Calculated properties

SnPbSe4O12 [P-1, triclinic] / SCAN+rVV10 / ΔEf -1.07 eV/atom
MgO [P3m1], +3.6% shear strain between [1-100] and [11-20] / r2SCAN+D4 / average electronic part of the relative permittivity 2.833 / static refractive index n(0) averaged over directions 1.683 [experiment: unstrained MgO (Fm-3m): electronic permittivity 2.95 (square of refractive index), refractive index 1.7 (approximate)]
Mo2CuAl [P4/mmm, tetragonal] / r2SCAN+rVV10 / DOS within ~0.2 eV of EF 0.449 states/eV per atom / mean carrier speed at the Fermi energy 5.962 10⁵ m/s
CaIn2GaAl [I-4m2, tetragonal] / r2SCAN+SOC / ΔEf -0.25 eV/atom
Al4PAs2Sb [R3m, rhombohedral], P = 3 GPa / r²SCAN / volumetric strain -3.756 %
TaSi2C3 [P3m1, trigonal] / r²SCAN / DOS within ~0.2 eV of EF 0.346 states/eV per atom / Hill shear modulus 116.6 GPa / Hill-averaged Young's modulus 296.5 GPa / elastic stiffness constant C11 437.5 GPa / elastic stiffness constant C12 114.6 GPa / elastic stiffness constant C13 97.80 GPa
VPd5 [Cmmm, orthorhombic] / PET-OMat-S (machine-learned potential) (remark: without LO-TO splitting) / highest optical phonon frequency at Γ 214 cm⁻¹
Ta2NbW5 [Pmm2, orthorhombic] / PET-OMAD-S (machine-learned potential) / volume 16.6 Å³/atom
Sc2InN3 [P-3m1], at 4 GPa / GGA-PBEsol / volume 11.4 Å³/atom
NbWS3Se [P3m1, trigonal] / HSE06+D3(BJ) / bulk modulus K 72 GPa
K2HfBrI5 [I4mm] / GGA-PBEsol (remark: doubtful) / harmonic mean of the directional hole effective masses 0.667 mₑ
ScAuGe [F-43m, cubic], uniaxially strained by +0.8% along [111] / GW (G0W0@HSE06) / calculated lowest direct band-gap energy E_dir 1.142 eV
BiGaF6 [R-3, rhombohedral], +0.5% biaxial strain parallel to (11-20) / HSE06+BSE / lowest direct exciton binding energy 1.279 eV / excitation energy of the lowest-lying bright excitonic state 5.287 eV / 589 nm refractive index with excitonic contributions included 1.704
SrSiNb2O8 [C2/m, monoclinic] / GGA-PBEsol / volume 14.3 Å³/atom
YHfRuAg [P4mm] / GGA-PBEsol / lowest optical-branch frequency at the BZ center (negative for an imaginary mode) 86.48 cm⁻¹ / phonon-limited in-plane resistivity ρab at 300 K 23.44 μΩ·cm / e-ph resistivity at 300 K (I ∥ c) 23.17 μΩ·cm / λe-ph 0.408 / 300 K electron mean free path 5.532 nm
Ni3In2Bi [P6/mmm, hexagonal] / SCAN+rVV10 / DOS within ~0.2 eV of EF 0.654 states/eV per atom